structural model 3 of SiO2 on (001)-oriented Si, O dangling bond (backed by one Si) (charge -1; 5.5 Å into the amorphous SiO2 from the interface; nearest its centre are O at 0.0 Å, Si at 1.5 Å and O at 2.7 Å) in a stack / PBEsol on HSE06 geometries (remark: atoms' shifts narrowly missed their lab check; one small model of the interface) / initial-state Si 2p binding-energy shift caused by the defect (one atom 3.6 Å from the defect's centre): -0.91 eV / initial-state Si 2p binding-energy shift caused by the defect (one atom 3.8 Å from the defect's centre): -0.84 eV / initial-state O 1s binding-energy shift caused by the defect (one atom 3.9 Å from the defect's centre): -0.77 eV / initial-state O 1s binding-energy shift caused by the defect (one atom 4.0 Å from the defect's centre): -0.67 eV / initial-state O 1s binding-energy shift caused by the defect (one atom 4.2 Å from the defect's centre): -0.76 eV